| Formula | Case | Method | Remark | Result |
|---|---|---|---|---|
| isolated slab with 7 metal-atom layers built from bulk antipolar Pbca Hf<sub>0.5</sub>Zr<sub>0.5</sub>O<sub>2</sub> in the (210) orientation | 10.0 x 5.2 x 5.1 Å reference cell for hkl, interleaved Hf and Zr planes, uncovered surfaces | r²SCAN+rVV10 | this method missed its lab check | relative change in interlayer spacing from the bulk value for cation layers 1 and 2 (layer 1 at the face with the higher vacuum level) -11.4 %; relative change in interlayer spacing from the bulk value for cation layers 2 and 3 (layer 1 at the face with the higher vacuum level) 7.3 %; relative change in interlayer spacing from the bulk value for cation layers 3 and 4 (layer 1 at the face with the higher vacuum level) -1.0 %; relative change in interlayer spacing from the bulk value for cation layers 4 and 5 (layer 1 at the face with the higher vacuum level) -2.9 %; relative change in interlayer spacing from the bulk value for cation layers 5 and 6 (layer 1 at the face with the higher vacuum level) 7.4 %; relative change in interlayer spacing from the bulk value for cation layers 6 and 7 (layer 1 at the face with the higher vacuum level) -17.2 % |
| unsupported (110) nanosheet comprising 8 cationic layers of orthorhombic Pca21-ZrO<sub>2</sub> | 2 × 1 surface unit cell, both faces bare, polar direction [001] | r²SCAN+rVV10 | this method missed its lab check | cation interlayer relaxation Δd_1,2 vs. bulk (counted from the surface inward, top and bottom averaged) -17.3 %; cation interlayer relaxation Δd_2,3 vs. bulk (counted from the surface inward, top and bottom averaged) 8.0 %; cation interlayer relaxation Δd_3,4 vs. bulk (counted from the surface inward, top and bottom averaged) -5.7 %; cation interlayer relaxation Δd_4,5 vs. bulk (counted from the surface inward, top and bottom averaged) 3.5 % |
| a free-standing (0001) film of 12 cation layers cut from α (corundum, R-3c) Al2O3 | indexed on a 4.8 × 4.8 × 13.0 Å cell, bare | r²SCAN+rVV10 | this method missed its lab check | cation interlayer relaxation Δd_1,2 vs. bulk (counted from the surface inward, top and bottom averaged) -20.5 %; cation interlayer relaxation Δd_2,3 vs. bulk (counted from the surface inward, top and bottom averaged) 3.2 %; cation interlayer relaxation Δd_3,4 vs. bulk (counted from the surface inward, top and bottom averaged) 0.7 %; cation interlayer relaxation Δd_4,5 vs. bulk (counted from the surface inward, top and bottom averaged) -0.2 %; cation interlayer relaxation Δd_5,6 vs. bulk (counted from the surface inward, top and bottom averaged) 0.1 %; cation interlayer relaxation Δd_6,7 vs. bulk (counted from the surface inward, top and bottom averaged) 0.1 % |
| unsupported (101) nanosheet comprising 8 cationic layers of t-HfO<sub>2</sub> (P42/nmc) | indices in the a, b, c = 3.6, 3.6, 5.2 Å setting, adsorbate-free | r²SCAN+rVV10 | this method missed its lab check | cation interlayer relaxation Δd_1,2 vs. bulk (counted from the surface inward, top and bottom averaged) -1.9 %; cation interlayer relaxation Δd_2,3 vs. bulk (counted from the surface inward, top and bottom averaged) -0.2 %; cation interlayer relaxation Δd_3,4 vs. bulk (counted from the surface inward, top and bottom averaged) -0.2 %; cation interlayer relaxation Δd_4,5 vs. bulk (counted from the surface inward, top and bottom averaged) -0.1 % |